monoclinic HfO2 in P21/c, W on Hf's site, charge 0, spin 1, about C1 symmetry, nucleus: O with 1 W at 2.02 Å and 2 Hf at 2.06 to 2.15 Å, 2.02 Å from the atom with the most spin by r2SCAN on HSE06 geometries → electric quadrupole interaction constant eQV_zz/h of O-17 -2.15 MHz, Voronoi atomic spin population ρ 0.059 electrons
α-quartz silica in P3<sub>2</sub>21, no. 154, F–F defect pair (FO–FO), charge +1, spin 1/2, about C1 symmetry, nucleus: O with 2 Si at 1.59 to 1.63 Å, 1.59 Å from the atom with the most spin, the lower in isotropic coupling's size of 2 such by r2SCAN on HSE06 geometries (remark: this charge is never the stable one) → electric quadrupole interaction constant eQV_zz/h of O-17 -5.35 MHz, Voronoi atomic spin population ρ 0.048 electrons